compound, symmetry, method, remark, highest zone-center phonon frequency [cm⁻¹]
Li2UO4, I4/mmm, PBEsol, without LO-TO splitting, 764